First-principles data

We ran hybrid DFT (HSE06) on the (11-20) surface plane of BaMg2Zn2Ge2 (R-3m) (8.9 Å film) and found that its calculated band-gap energy is 0.00 eV. When Ca2Pd3Au (R-3m) is calculated with rMS-RPBEl, the density of electronic states g(E) within roughly 0.4 eV on either side of the Fermi level is 0.447 states/eV per atom. We ran MACE-MPA-0 (machine-learned potential) on a neutral copper-site vacancy (V_Cu) (site 3 of 3) in CaAg2Cu9 (C2/m) (36-atom cell, from the pure elements) and found that its energy of formation is 0.94 eV. When the (010) surface of BiAs3Se6 (P21/m) (5.7 Å film) is calculated with WC, the E_vac − E_VBM is 5.04 eV. We ran DFT (PBEsol) on Ag3AlGa2S6 (P31m) and found that its modulus of rigidity (Hill average) is 30.42 GPa, its Young's modulus E in the Hill approximation is 81.66 GPa, its largest normal-mode wavenumber at the simulation cell's Brillouin-zone center is 396.6 1/cm, its enthalpy of mixing ΔH_mix from the P3m1 end members AgAlS2 and AgGaS2 is 1.551 meV per atom, its νH is 0.342 and its polycrystalline P-wave velocity is 4.958 km/s. When a chlorine dopant on a sulfur site (Cl_S) (next to 1 Ag, 2 Y and 1 Zr) in YAgZrS4 (Imma) (1 in 16) is calculated with DFT (r2SCAN), the unit cell dimension a is 7.511 Å, the b lattice parameter is 7.978 Å, the unit cell dimension c is 11.05 Å, the mean dopant-site bond length (CN = 4) is 2.846 Å and the volume change per atom is -0.065 %. We ran DFT (r2SCAN) on the (010) surface plane of Sr2MgSb2 (Cmc2_1) (8.8 Å film) and found that its surface formation energy is 0.65 J/m². When a neutral barium-on-strontium antisite defect (Ba_Sr) in Ba3Sr2Sb3 (P6_3/mcm) (32-atom cell, from the pure elements) is calculated with DFT (PBEsol), the energy of formation is -0.03 eV. We ran DFT (r2SCAN) on a neutral N interstitial in TiTaAl4 (I-4m2) (24-atom cell) and found that its largest displacement magnitude among host-lattice atoms is 0.066 Å. When a neutral cobalt-site vacancy (V_Co) in ErCoGa5 (P4/mmm) (28-atom cell, from the pure elements) is calculated with DFT (PBEsol) (remark: doubtful), the energy of formation is 1.69 eV. When As substituting for O (3-fold site) in monoclinic HfO2 (P21/c) (1 in 16) is calculated with hybrid DFT (HSE06), the calculated largest Eg near the Fermi energy is 1.703 eV, the calculated HOMO-LUMO gap is 1.703 eV, the net spin magnetic moment per cell is 1 μB and the maximum local spin moment is 0.422 μB. In experiments on undoped HfO2 (monoclinic, P21/c), the band gap is 5.8 eV. When the (100) surface plane of BaNiGe (Pnma) (5.9 Å film) is calculated with optB88-vdW (remark: doubtful: it includes the strain energy of another functional's geometry), the surface formation energy is 0.71 J/m².